Simulation summary

When V_O with added F near the a-Al₂O₃/a-SiO₂ interface (0.6 Å into the amorphous Al2O3 from interface 1) is calculated with r²SCAN (remark: one site in one model; a lower structure may be missing; includes a wider rearrangement of the stack; an unsure charge correction; not checked against measurements), the E_bind (> 0 if bound) relative to interstitial F 4.7 Å into amorphous SiO₂, E_F at VBM (a-Al₂O₃) is 3.34 eV.